{"formula": "ZrMoN2", "sg": "P3m1", "case": "neutral Mo vacancy, under -0.5% of biaxial strain in the (0001) plane (on the ordered crystal's own axes), 36-atom cell, from the pure elements", "xc": "PET-OMat-S (machine-learned potential)", "formation energy E_f [eV]": -0.25}